| crystal | case | theory | remark | result |
|---|---|---|---|---|
| Ga-doped polar orthorhombic ZrO₂ (Pca2₁) with Ga on 6.25% of cation sites and charge-compensating vacancies on 1.56% of O sites | -1% biaxial strain relative to the polar phase's (111) plane, lowest-energy orientation for this phase, one Zr₃₀Ga₂O₆₃ SQS cell | HSE06 on r2SCAN+rVV10 geometries | not checked against measurements; the best-oriented polar phase is strongly distorted | calculated energy gap (counting any defect levels) 5.2 eV |
| polar orthorhombic (Pca21) Hf0.5Zr0.5O2 with Al on 6.25% of the cation sites and Ta on 6.25% of the cation sites | (001) film at -2% biaxial strain, one quasi-random Hf14Zr14Al2Ta2O64 cell, lowest unconstrained path found for polarization reversal in 32 formula units | HSE06 on r2SCAN+rVV10 geometries | - | calculated energy gap (at the transition state) 5.4 eV |
| ZrO₂ (polar orthorhombic, No. 29) doped with Ge and Ce on 6.25% and 6.25% of the cation sites respectively | no applied stress, one SQS realization with cell contents Zr₂₈Ge₂Ce₂O₆₄ | HSE06 hybrid DFT | not checked against measurements; the polar phase is strongly distorted | calculated energy gap (counting any defect levels) 4.1 eV |
| Zn-doped polar orthorhombic Hf₀.₅Zr₀.₅O₂ (Pca2₁) with Zn on 3.12% of cation sites and charge-compensating vacancies on 1.56% of O sites | (111) film, 0% biaxial strain, one Zr₁₆Hf₁₅ZnO₆₃ SQS, lowest-barrier unconstrained switching path found, 32 f.u. | HSE06 on r2SCAN+rVV10 geometries | - | calculated energy gap (at the transition state) 5.5 eV |
| tetragonal (P42/nmc) HfO2 with C on 1.56% of the anion sites and compensating vacancies on 1.56% of the O sites | stress-free, Hf32CO62 cell | HSE06 on r2SCAN+rVV10 geometries | not checked against measurements; the tetragonal cell is distorted, and is tetragonal only on average | calculated energy gap (counting any defect levels) 4.4 eV |
| tetragonal (P42/nmc) Hf₀.₅Zr₀.₅O₂ co-doped with 6.25 at.% Ga and 6.25 at.% P (cation basis) | no applied stress, one SQS realization with cell contents Hf₁₄Zr₁₄Ga₂P₂O₆₄ | DFT-LDA | not checked against measurements; the tetragonal cell is distorted, and is tetragonal only on average | calculated energy gap (counting any defect levels) 4.1 eV |
| rock salt AlN with Be on 8.33% of the cation sites and Zr on 8.33% of the cation sites | stress-free, one quasi-random Al40Be4Zr4N48 cell | r2SCAN+rVV10 | the same calculation in HSE06 missed its lab check | calculated energy gap (counting any defect levels) 2.4 eV |
| 6-layer WS₂ in AbA BcB CaC BcB AbA BcB stacking | stacking notation starts at the bottom, capitals mark anions | optB86b-vdW | not checked against measurements | calculated energy gap 1.1 eV |
| monoclinic Hf₀.₇₅Zr₀.₂₅O₂, space group P21/c, doped with gadolinium (12.5% of cation sites) and containing 3.12% compensating oxygen vacancies | no applied stress, one SQS realization with cell contents Hf₂₁Zr₇Gd₄O₆₂ | r2SCAN meta-GGA | not checked against measurements; 4f levels left out | calculated energy gap (counting any defect levels) 4.1 eV |
| monoclinic (P21/c) HfO2 with Sc on 3.12% of the cation sites and P on 3.12% of the cation sites | stress-free, one quasi-random Hf30ScPO64 cell | DFT-LDA | not checked against measurements | calculated energy gap (counting any defect levels) 4.0 eV |
| zinc blende GaN co-doped with 16.7% Zn and 16.7% Sn on the cation sites | no applied stress, one SQS realization with cell contents Ga₃₂Zn₈Sn₈N₄₈ | DFT-LDA | the same calculation in HSE06 missed its lab check | calculated energy gap (counting any defect levels) 0.7 eV |
| monoclinic Hf₀.₅Zr₀.₅O₂, space group P21/c, doped with europium (6.25% of cation sites) and containing 1.56% compensating oxygen vacancies | no applied stress, one SQS realization with cell contents Hf₁₅Zr₁₅Eu₂O₆₃ | HSE06 on r2SCAN+rVV10 geometries | not checked against measurements; 4f levels left out | calculated energy gap (counting any defect levels) 5.1 eV |